DFT results

Mn-for-Si substitution at the (111) twin boundary of MnP-structure NiSi, 0.88 solute atoms/nm² by DFT (r2SCAN) (remark: the solute's site lies off the boundary plane) -> shortest Mn-Ni contact 2.42 angstrom, shortest Mn-Si contact 2.64 angstrom, dilation normal to the GB plane relative to the clean GB 0.01 angstrom, m_Mn, magnetic moment of the Mn solute 3.86 μ_B